Relaxed structures from a DFT study of a free-standing 1.13 nm thick (10-10) film of VSi2 (P6222); 17 atomic layers, both faces Si-terminated and cut 0.64 Å above the next Si layer

They can include metastable forms, forms that only their symmetry keeps from distorting, and reference structures, such as a clean host or a free molecule. Many lattices were held, and may come from another functional.

A film (18 Si and 8 V atoms), relaxed in PBEsol:
26
Lattice="4.5326 0 0 0 6.3219 0 0 0 25.5" pbc="T T F"
Si 1.27 3.038 7.664
Si 3.262 5.391 7.664
Si 0 1.054 8.221
V 3.441 3.171 8.832
V 1.091 5.258 8.832
Si 2.266 1.054 9.443
Si 1.167 3.155 10.162
Si 3.366 5.274 10.162
V 0 1.054 10.818
Si 3.383 3.154 11.42
Si 1.15 5.275 11.42
Si 2.266 1.054 12.06
V 1.133 3.17 12.75
V 3.399 5.26 12.75
Si 0 1.054 13.44
Si 3.416 3.154 14.08
Si 1.117 5.275 14.08
V 2.266 1.054 14.682
Si 1.099 3.155 15.338
Si 3.433 5.274 15.338
Si 0 1.054 16.057
V 3.357 3.171 16.668
V 1.175 5.258 16.668
Si 2.266 1.054 17.279
Si 0.996 3.038 17.836
Si 3.537 5.391 17.836

A film (18 Si and 8 V atoms), relaxed in r2SCAN:
26
Lattice="4.5326 0 0 0 6.3219 0 0 0 25.5" pbc="T T F"
Si 1.267 3.013 7.662
Si 3.266 5.416 7.662
Si 0 1.054 8.231
V 3.438 3.173 8.825
V 1.095 5.256 8.825
Si 2.266 1.054 9.44
Si 1.168 3.156 10.158
Si 3.365 5.274 10.158
V 0 1.054 10.821
Si 3.378 3.153 11.414
Si 1.155 5.276 11.414
Si 2.266 1.054 12.055
V 1.133 3.171 12.75
V 3.399 5.258 12.75
Si 0 1.054 13.445
Si 3.421 3.153 14.086
Si 1.111 5.276 14.086
V 2.266 1.054 14.679
Si 1.098 3.156 15.342
Si 3.434 5.274 15.342
Si 0 1.054 16.06
V 3.361 3.173 16.675
V 1.172 5.256 16.675
Si 2.266 1.054 17.269
Si 1 3.013 17.838
Si 3.533 5.416 17.838

A film (18 Si and 8 V atoms, net moment 2.7 μB), relaxed in r2SCAN:
26
Lattice="4.5326 0 0 0 6.3219 0 0 0 25.5" pbc="T T F"
Si 1.267 3.02 7.655
Si 3.266 5.409 7.655
Si 0 1.054 8.235
V 3.436 3.177 8.822
V 1.097 5.252 8.822
Si 2.266 1.054 9.447
Si 1.167 3.154 10.157
Si 3.365 5.275 10.157
V 0 1.054 10.822
Si 3.378 3.154 11.414
Si 1.155 5.275 11.414
Si 2.266 1.054 12.055
V 1.133 3.172 12.75
V 3.399 5.258 12.75
Si 0 1.054 13.445
Si 3.421 3.154 14.086
Si 1.111 5.275 14.086
V 2.266 1.054 14.678
Si 1.099 3.154 15.343
Si 3.434 5.275 15.343
Si 0 1.054 16.053
V 3.363 3.177 16.678
V 1.17 5.252 16.678
Si 2.266 1.054 17.265
Si 0.999 3.02 17.845
Si 3.533 5.409 17.845
